DFT results

| crystal | case | method | remark | result |
|---|---|---|---|---|
| amorphous In-Ga oxide (In:Ga = 1:1) | O vacancy holding one H (charge 0; as H on metal; the missing O was bonded to 1 In and 2 Ga; nearest metals In at 2.1 Å, Ga at 2.1 Å, Ga at 2.2 Å, Ga at 3.1 Å and In at 3.4 Å) | HSE06 on r2SCAN geometries | not checked against measurements; a learned potential made the glass; this form is never the stable one in HSE06 | standard deviation σ of the entire In, Ga and H hyperfine pattern in ESR 641.2 mT; second-moment width √M$_{2}$ of the full In, Ga and H ESR hyperfine envelope omitting the nucleus with the largest share of M$_{2}$ 17.7 mT; participation ratio P of the spin distribution (~180-atom cell, whole cell = 1) 0.022 |
| amorphous gallium zinc oxide with an atomic Ga:Zn ratio of 1:2 | O vacancy holding one H (charge 0; as H on metal; the missing O was bonded to 3 Ga; nearest metals Ga at 1.7 Å, Ga at 1.9 Å, Ga at 2.3 Å, Zn at 3.4 Å and Zn at 3.7 Å) | LAK on r2SCAN geometries | not checked against measurements; a learned potential made the glass; it may ionize in a larger cell; this form is never the stable one in HSE06 | standard deviation σ of the entire In, Ga and H hyperfine pattern in ESR 130.5 mT; second-moment width √M$_{2}$ of the full In, Ga and H ESR hyperfine envelope omitting the nucleus with the largest share of M$_{2}$ 10.4 mT; participation ratio P of the spin distribution (~160-atom cell, whole cell = 1) 0.034 |
| a-InGaZnO (In:Ga:Zn = 1:2:1) | O vacancy holding one H (charge 0; as H on metal; the missing O was bonded to 2 Ga and 1 Zn; nearest metals Ga at 1.7 Å, Ga at 1.9 Å, Zn at 2.6 Å, Ga at 3.0 Å and Ga at 3.2 Å) | HSE06 on r2SCAN geometries | not checked against measurements; a learned potential made the glass; it may ionize in a larger cell; this form is never the stable one in HSE06 | standard deviation σ of the entire In, Ga and H hyperfine pattern in ESR 150.9 mT; second-moment width √M$_{2}$ of the full In, Ga and H ESR hyperfine envelope omitting the nucleus with the largest share of M$_{2}$ 29.4 mT; participation ratio P of the spin distribution (~170-atom cell, whole cell = 1) 0.030 |
| a-InGaZnO (In:Ga:Zn = 4:2:3) | O vacancy holding one H (charge 0; as H on metal; the missing O was bonded to 3 In; nearest metals In at 2.1 Å, In at 2.2 Å, In at 2.3 Å, Ga at 3.0 Å and Zn at 3.4 Å) | LAK on r2SCAN geometries | not checked against measurements; a learned potential made the glass; it may ionize in a larger cell; this form is never the stable one in HSE06 | standard deviation σ of the entire In, Ga and H hyperfine pattern in ESR 620.6 mT; second-moment width √M$_{2}$ of the full In, Ga and H ESR hyperfine envelope omitting the nucleus with the largest share of M$_{2}$ 21.8 mT; participation ratio P of the spin distribution (~170-atom cell, whole cell = 1) 0.038 |
| a-InGaZnO (In:Ga:Zn = 2:1:1) | O vacancy (charge +1) | LAK on r2SCAN geometries | not checked against measurements; a learned potential made the glass; such forms are almost never the stable ones; some sites may ionize in a larger cell | site-averaged root-mean-square width of the overall ESR hyperfine envelope from In, Ga and H nuclei (25 sites) 214.0 mT; narrowest overall EPR linewidth (standard deviation) from In, Ga and H hyperfine interactions across 25 sites 45.0 mT; rms width of the whole ESR spectrum from In, Ga and H hyperfine splittings (largest of 25 sites) 420.7 mT; spread in overall ESR rms width from combined In, Ga and H hfs (1σ over 25 sites) 121.7 mT |
| amorphous gallium zinc oxide with an atomic Ga:Zn ratio of 2:1 | O vacancy (charge +1; the missing O was bonded to 2 Ga and 1 Zn; nearest metals Ga at 1.8 Å, Zn at 1.9 Å, Ga at 2.2 Å, Ga at 2.7 Å and Zn at 3.3 Å) | HSE06 on r2SCAN geometries | not checked against measurements; a learned potential made the glass; this form is never the stable one in HSE06 | standard deviation σ of the entire In, Ga and H hyperfine pattern in ESR 90.1 mT; second-moment width √M$_{2}$ of the full In, Ga and H ESR hyperfine envelope omitting the nucleus with the largest share of M$_{2}$ 4.6 mT; participation ratio P of the spin distribution (~170-atom cell, whole cell = 1) 0.032 |
| a-InGaZnO (In:Ga:Zn = 1:4:1) | O vacancy with one H 4.3 Å away (charge 0; as H on metal; the missing O was bonded to 3 Ga; the metals nearest to the vacant site are Ga at 1.7 Å, Zn at 2.0 Å, In at 2.1 Å, Ga at 3.1 Å and Zn at 3.4 Å) | r2SCAN meta-GGA | not checked against measurements; a learned potential made the glass; this form is never the stable one in HSE06 | standard deviation σ of the entire In, Ga and H hyperfine pattern in ESR 117.5 mT; second-moment width √M$_{2}$ of the full In, Ga and H ESR hyperfine envelope omitting the nucleus with the largest share of M$_{2}$ 72.2 mT; participation ratio P of the spin distribution (~170-atom cell, whole cell = 1) 0.041 |
| am-InGaZnO$_{4}$ | O vacancy holding one H (charge 0; as H on metal; the missing O was bonded to 3 In and 1 Zn; nearest metals Zn at 1.8 Å, In at 1.9 Å, In at 2.3 Å, In at 2.3 Å and Ga at 3.5 Å) | LAK on r2SCAN geometries | not checked against measurements; a learned potential made the glass; it may ionize in a larger cell; this form is never the stable one in HSE06 | standard deviation σ of the entire In, Ga and H hyperfine pattern in ESR 425.8 mT; second-moment width √M$_{2}$ of the full In, Ga and H ESR hyperfine envelope omitting the nucleus with the largest share of M$_{2}$ 41.1 mT; participation ratio P of the spin distribution (~170-atom cell, whole cell = 1) 0.044 |
| amorphous In-Ga-Zn oxide (In:Ga:Zn = 10:1:1) | O vacancy holding one H (charge 0; as H on metal; the missing O was bonded to 4 In; nearest metals In at 1.9 Å, In at 2.0 Å, In at 2.5 Å, In at 2.9 Å and In at 4.1 Å) | HSE06 on r2SCAN geometries | not checked against measurements; a learned potential made the glass; it may ionize in a larger cell; this form is never the stable one in HSE06 | standard deviation σ of the entire In, Ga and H hyperfine pattern in ESR 267.1 mT; second-moment width √M$_{2}$ of the full In, Ga and H ESR hyperfine envelope omitting the nucleus with the largest share of M$_{2}$ 192.1 mT; participation ratio P of the spin distribution (~180-atom cell, whole cell = 1) 0.055 |
| amorphous indium gallium oxide with an atomic In:Ga ratio of 1:2 | O vacancy holding one H (charge 0; as H on metal; the missing O was bonded to 1 In and 2 Ga; nearest metals Ga at 1.8 Å, In at 2.2 Å, Ga at 2.3 Å, Ga at 3.3 Å and Ga at 3.7 Å) | r2SCAN meta-GGA | not checked against measurements; a learned potential made the glass; this form is never the stable one in HSE06 | standard deviation σ of the entire In, Ga and H hyperfine pattern in ESR 104.1 mT; second-moment width √M$_{2}$ of the full In, Ga and H ESR hyperfine envelope omitting the nucleus with the largest share of M$_{2}$ 23.6 mT; participation ratio P of the spin distribution (~180-atom cell, whole cell = 1) 0.028 |
| amorphous gallium zinc oxide with an atomic Ga:Zn ratio of 5:1 | O vacancy (charge +1; the missing O was bonded to 3 Ga; nearest metals Ga at 1.5 Å, Ga at 1.7 Å, Ga at 3.0 Å, Ga at 3.2 Å and Ga at 3.6 Å) | r2SCAN meta-GGA | not checked against measurements; a learned potential made the glass; this form is never the stable one in HSE06 | standard deviation σ of the entire In, Ga and H hyperfine pattern in ESR 52.3 mT; second-moment width √M$_{2}$ of the full In, Ga and H ESR hyperfine envelope omitting the nucleus with the largest share of M$_{2}$ 30.9 mT; participation ratio P of the spin distribution (~170-atom cell, whole cell = 1) 0.046 |
| amorphous In-Ga-Zn oxide (In:Ga:Zn = 1:1:2) | O vacancy with one H 3.6 Å away (charge 0; as H on metal; the missing O was bonded to 1 In, 1 Ga and 2 Zn; the metals nearest to the vacant site are In at 2.0 Å, In at 2.0 Å, Zn at 2.1 Å, Ga at 2.6 Å and Zn at 3.3 Å) | HSE06 on r2SCAN geometries | not checked against measurements; a learned potential made the glass; it may ionize in a larger cell; this form is never the stable one in HSE06 | standard deviation σ of the entire In, Ga and H hyperfine pattern in ESR 273.6 mT; second-moment width √M$_{2}$ of the full In, Ga and H ESR hyperfine envelope omitting the nucleus with the largest share of M$_{2}$ 154.5 mT; participation ratio P of the spin distribution (~160-atom cell, whole cell = 1) 0.069 |
| a-InGaZnO (In:Ga:Zn = 5:1:6) | O vacancy holding one H (charge 0; as H on metal; the missing O was bonded to 1 In, 1 Ga and 2 Zn; nearest metals Ga at 1.6 Å, In at 2.0 Å, Zn at 2.6 Å, Zn at 2.7 Å and Zn at 2.7 Å) | r2SCAN meta-GGA | not checked against measurements; a learned potential made the glass; it may ionize in a larger cell; this form is never the stable one in HSE06 | standard deviation σ of the entire In, Ga and H hyperfine pattern in ESR 176.8 mT; second-moment width √M$_{2}$ of the full In, Ga and H ESR hyperfine envelope omitting the nucleus with the largest share of M$_{2}$ 49.7 mT; participation ratio P of the spin distribution (~160-atom cell, whole cell = 1) 0.068 |
| a-InGaZnO (In:Ga:Zn = 1:3:2) | O vacancy holding one H (charge 0; as H on metal; the missing O was bonded to 1 In and 2 Ga; nearest metals Ga at 1.8 Å, Ga at 2.0 Å, In at 2.4 Å, Zn at 3.3 Å and In at 3.6 Å) | HSE06 on r2SCAN geometries | not checked against measurements; a learned potential made the glass; this form is never the stable one in HSE06 | standard deviation σ of the entire In, Ga and H hyperfine pattern in ESR 693.7 mT; second-moment width √M$_{2}$ of the full In, Ga and H ESR hyperfine envelope omitting the nucleus with the largest share of M$_{2}$ 11.7 mT; participation ratio P of the spin distribution (~170-atom cell, whole cell = 1) 0.023 |
| amorphous Ga-Zn oxide (Ga:Zn = 1:5) | O vacancy holding one H (charge 0; as H on metal; the missing O was bonded to 1 Ga and 2 Zn; nearest metals Zn at 1.6 Å, Ga at 1.9 Å, Zn at 1.9 Å, Zn at 3.1 Å and Zn at 3.5 Å) | r2SCAN meta-GGA | not checked against measurements; a learned potential made the glass; it may ionize in a larger cell; this form is never the stable one in HSE06 | standard deviation σ of the entire In, Ga and H hyperfine pattern in ESR 82.4 mT; second-moment width √M$_{2}$ of the full In, Ga and H ESR hyperfine envelope omitting the nucleus with the largest share of M$_{2}$ 4.3 mT; participation ratio P of the spin distribution (~150-atom cell, whole cell = 1) 0.041 |